| compound | case | theory | remark | core-level Ni 2p3/2 binding-energy shift (relative to the substrate's own line) [eV] |
|---|---|---|---|---|
| clean (010)-oriented NiSi surface (Pnma convention, b shorter than a and c) | surface Ni atom (bonded to 5 Si, and to Al of the adsorbate; 0.1 Å below the adsorbate-free surface's top heavy atom) beside reacted AlMe3 (split into C2H6Al (on Ni and Si) and CH3 (on Si)), surface concentration Γ = 0.89 nm⁻² | PBEsol ΔSCF on r2SCAN+rVV10 geometries | its lab check passed, but had no case like this; the thin slab distorts; the surface is metastable, as it has a lower form; other products may be lower | -0.57 |